Rb2TlNi2F7 [I4/mmm] | HSE | calculated smallest direct gap 5.04 eV | calculated electronic band gap E$_{g}$ with SOC included 5.01 eV
In$_{6}$Au$_{5}$ [No. 12] | r²SCAN | mean Bader atomic volume of gold 26.8 Å3 | mean Bader atomic volume of indium 22.6 Å3